First-principles data

Task: estimate the r2SCAN on HSE06 geometries result for Se on As's site next to a vacancy of Ga in zinc-blende GaAs (F-43m) (charge -1, spin 1/2, about Cs symmetry, nucleus: Se with 3 Ga at 2.48 Å, part of the defect, 3.8 Å from the atom with the most spin) (remark: probably depends on the cell's size).
Answer: Voronoi spin population of the atom 0.006 electrons

Q: What does HSE06 hybrid DFT give for tin incorporated on the aluminum sublattice in InAlP₂ (#115) (remark: a lower state may be missing; a charge may not be stable; this method missed its lab check)?
A: The (+1/0) level relative to the valence band maximum is 2.08 eV, the donor ionization energy (+1/0) is 0.19 eV, the acceptor ionization energy (0/-1) is 2.20 eV and the (0/-1) level's depth below the conduction band minimum is 0.06 eV.

Q: What does r2SCAN+rVV10 on r2SCAN geometries give for interstitial Ir in amorphous Si₄O₅N₂ (charge 0, mean over cells) (remark: not checked against measurements; a learned potential made the glass)?
A: The migration energy barrier to a distance of 10 Å, referenced to the lowest site is 3.86 eV.

Q: What does binary-encounter-Bethe (BEB) theory on G0W0 levels//ωB97X-D3(BJ) give for gaseous Co(SiH3)(CO)3 (name: tricarbonyl(silyl)cobalt) (remark: not checked against measurements)?
A: The total electron-impact ionization cross section Q_ion(10 eV) is 0.342 Å², the total electron-impact ionization cross section Q_ion(12 eV) is 0.947 Å², the total electron-impact ionization cross section Q_ion(15 eV) is 2.01 Å², the total electron-impact ionization cross section Q_ion(20 eV) is 5.01 Å², the total electron-impact ionization cross section Q_ion(30 eV) is 10.2 Å² and the total electron-impact ionization cross section Q_ion(50 eV) is 15.0 Å².